Computed values

Crystal & Space group & Case & Method & Remark & Surface energy [J/m^2] \\
\hline
PuIn(101) slab & P4/mmm & 10.5 Å thick & LDA & doubtful: it includes the strain energy of another functional's geometry & 1.12 \\
K2VBr6(111) slab & Fm-3m & 17.6 Å thick & BEEF-vdW & doubtful: it includes the strain energy of another functional's geometry & 0.11 \\
Sr2In3(100) slab & Fdd2 & 8.5 Å thick & PET-OMAD-S (machine-learned potential) & - & 0.57 \\
monoclinic Pt3Si(110) slab & - & 13.6 Å thick & HSE06 & doubtful: it includes the strain energy of another functional's geometry & 1.58 \\
MnN(110) slab & I4/m & 15.8 Å thick & HISS & doubtful: it includes the strain energy of another functional's geometry & 0.94 \\
Ca4Ga2Al(10-11) slab & R-3m & 8.7 Å thick & PBEsol+D3(BJ) & doubtful: it includes the strain energy of another functional's geometry & 1.12 \\
HgZnS2 & Pmc21 & (010) surface, 6.9 Å film & Stillinger-Weber (force field) & - & 0.61 \\
Zr2Sn(001) slab & Pnma & 4.6 Å thick & r2SCAN+SOC & doubtful: it includes the strain energy of another functional's geometry & 1.69 \\
BaGa2Al4(100) slab & Cmmm & 9.0 Å thick & MACE-MPA-0 (machine-learned potential) & - & 0.58 \\
Ag5In2Sn2(010) slab & P-1 & 10.2 Å thick & PBEsol & - & 0.65 \\
Y3RhPd2InSn2 & Amm2 & (010) surface, 13.3 Å film & HSE06 & doubtful: it includes the strain energy of another functional's geometry & 1.31 \\
Hg2ZnTe3(11-20) slab & P3m1 & 9.0 Å thick & HSE12s & doubtful: it includes the strain energy of another functional's geometry & 0.16 \\
VHfTaC3(110) slab & I4mm & 8.8 Å thick & HSE06 & doubtful: it includes the strain energy of another functional's geometry & 1.28 \\
CsHIF7 & P-1 & (100) surface, 10.2 Å film & GAM & doubtful: it includes the strain energy of another functional's geometry & 0.15 \\
Zr4GaPN2(11-20) slab & P-6m2 & 6.6 Å thick & PBEsol & - & 2.00 \\
Sc5Ru4Au(110) slab & P4/mmm & 9.1 Å thick & r2SCAN+SOC & doubtful: it includes the strain energy of another functional's geometry & 1.93 \\
YMoN3(100) slab & Ama2 & 3.7 Å thick & PET-OMAD-S (machine-learned potential) & - & 1.09 \\
Mg4Co & C2/c & (001) surface, 15.6 Å film & r2SCAN & doubtful: it includes the strain energy of another functional's geometry & 0.96 \\
Cs2MoO2S2 & C2/c & (001) surface, 4.4 Å film & HSE06 & - & 0.10 \\
GdPd2Si & Pnma & (001) surface, 8.3 Å film & HISS & doubtful: it includes the strain energy of another functional's geometry & 1.56 \\
Zr3PtNi2Zn3 & P-62m & (10-10) surface, 18.0 Å film & SevenNet-0 (machine-learned potential) & - & 1.67 \\
CsCl-type KF(110) slab & - & 11.2 Å thick & HSE06 & - & 0.31 \\
RbCaSb(100) slab & P4/nmm & 8.0 Å thick & PBEsol & - & 0.48 \\
Ca2H3Br(10-10) slab & P-3m1 & 10.0 Å thick & LDA & doubtful: it includes the strain energy of another functional's geometry & 1.00 \\
Ba2PN3 & P-1 & (001) surface, 6.3 Å film & HSE06 & - & 0.66 \\
BaAu4As2 & C2/m & (100) surface, 4.0 Å film & r2SCAN+D3(BJ)-ATM+SOC & doubtful: it includes the strain energy of another functional's geometry & 0.80 \\
Sr2CoTcO6(100) slab & I4/m & 5.5 Å thick & HSE06 & not the ground state; doubtful: it includes the strain energy of another functional's geometry & 0.67 \\
Ti4C & R-3m & (10-11) surface, 10.3 Å film & r2SCAN+D3(BJ)-ATM & doubtful: it includes the strain energy of another functional's geometry & 2.46 \\
Ti4Ta4W3(110) slab & C2/m & 13.4 Å thick & r2SCAN & - & 2.72 \\
GdPdTl(10-10) slab & P-62m & 20.0 Å thick & CHGNet 0.3.0 (machine-learned potential) & - & 0.54 \\
YBiV2O8 & I-4m2 & (100) surface, 7.2 Å film & r2SCAN & - & 0.49 \\
CoPS(010) slab & Pmn2_1 & 13.1 Å thick & HISS & doubtful: it includes the strain energy of another functional's geometry & 1.97 \\